{"compound": "Mn3W3B4", "space_group": "Amm2", "method": "r2SCAN", "closest B–B contact distance [angstrom]": 1.80, "first-neighbor distance r(Mn–B) [angstrom]": 2.23, "first-neighbor distance r(W–B) [angstrom]": 2.32}
{"compound": "BaGdO3", "space_group": "R-3c", "method": "r2SCAN", "mean Gd spin magnetic moment including the spin polarization it induces [μ_B]": 5.99}
{"compound": "EuCoSiN", "space_group": "P4/nmm", "method": "r2SCAN", "formation energy per atom [eV per atom]": -1.0}
{"compound": "PuY2Cs3Se6", "space_group": "C2/m", "method": "r2SCAN+rVV10", "V/N [Å³/atom]": 33}
{"compound": "NbRhPd2", "space_group": "P4/mmm", "method": "r2SCAN", "ρλ figure of merit along the worst transport axis [×10⁻¹⁶ Ω m²]": 31.1}
{"compound": "C18H8CuF4N2O4", "space_group": "P-1", "method": "r2SCAN+rVV10", "energy separation between the spin-up and spin-down valence band maxima [eV]": 0.27, "onset of opposite-spin states above the bottom of the conduction band [eV]": 0.50}
{"compound": "AuTi2HfN", "space_group": "P4/mmm", "method": "r2SCAN", "mean Bader effective charge Q_B of Hf [e]": 1.72, "mean Bader effective charge Q_B of Ti [e]": 1.37, "mean Bader effective charge Q_B of Au [e]": -2.41, "mean Bader effective charge Q_B of N [e]": -2.05}
{"compound": "BiSbBr6", "space_group": "C2", "method": "r2SCAN+rVV10", "electron effective mass parallel to the layers [m0]": 0.52, "electron effective mass for density of states calculations [m0]": 0.86, "effective density of states in the conduction band at room temperature [cm^-3]": 2e+19, "energy separation between the two lowest conduction bands [eV]": 0.54, "hole effective mass m_p* [m0]": 2.0, "in-plane hole mass [m0]": 2.5}
{"compound": "AgMnBr3", "space_group": "C2/m", "method": "r2SCAN+U+rVV10", "net magnetization [μ_B/atom]": 0.0}
{"compound": "Nd2AlO3N", "space_group": "I4mm", "method": "r2SCAN shifted to the HSE06 gap", "refractive index n (λ → ∞)": 2.26, "high-frequency dielectric constant": 5.09, "real part of the complex refractive index at 589 nm": 2.41, "long-wavelength Δn": 0.009, "birefringence at 589 nm": 0.137, "photon energy at which the direct absorption coefficient reaches 1 μm⁻¹ [eV]": 2.13}
{"compound": "KFr3Cl4", "space_group": "Cmmm", "method": "r2SCAN + SOC", "valence-band spin-orbit splitting Δ_SO [eV]": 0.58, "spin-splitting energy ΔE (VB) [meV]": 0.00, "VB spin-splitting coefficient α [eV Å]": 0.00, "spin splitting Δ_CB [meV]": 0.00, "spin-splitting parameter α of the conduction band [eV Å]": 0.00}
{"compound": "InCo3B", "space_group": "Pm-3m", "method": "r2SCAN", "mean Bader effective charge Q_B of Co [e]": -0.01, "mean Bader effective charge Q_B of In [e]": 0.57, "mean Bader effective charge Q_B of B [e]": -0.53}